First-principles data

Within r²SCAN+rVV10, the (10-10) surface of TlInS in P31m (remark: on (10−10), C nearest to In, O to In and Tl) is found to have a final-state energy E<sub>FS</sub> for CO<sub>2</sub> dissociation onto adjacent sites, with this calculation's XC functional of 0.54 eV.